Simulation summary

Crystal  Space group  Method  Result
RaBiO2Br  #63  r2SCAN+rVV10  mean Bader charge (Ra) 1.62 e; mean Bader charge (Bi) 1.78 e; mean Bader charge (O) -1.29 e; mean Bader charge (Br) -0.81 e
SmTe2  P4/nmm  r2SCAN+rVV10  permittivity at 633 nm (ε1) 5.4; permittivity at 633 nm (ε2) 4.1
KBa3IrO6  #167  DFT-r2SCAN  distance to the next valence band of its spin 0.00 eV
La4O4SeS2  Amm2  r2SCAN shifted to the HSE06 gap  refractive index at long wavelengths 2.33; electronic permittivity 5.41; refractive index at 589 nm 2.46; birefringence at long wavelengths 0.410; birefringence at 589 nm 0.571; Abbe number 12